gaseous GeCl3(NCO) (name: trichloro(isocyanato)germane) was studied in ωB97X-D3(BJ), where its Ge–Cl distance (center to ligand) equals 2.114 Å, its Ge–N interatomic distance equals 1.801 Å, its θ_Cl-Ge-Cl equals 110 °, its minimum Cl-Ge-N angle equals 109 ° and its widest angle at germanium between Ge–Cl and Ge–N bonds equals 110 °.
Within RPBE//rev-vdW-DF2, SiHF* → SiF* + H* on the Si-terminated tetragonal WSi₂(112) surface (remark: the surface itself rearranges; the barrier may be too low, as DFT didn't follow the whole path) is found to have an activation energy from the adsorbed reactant of 0.69 eV.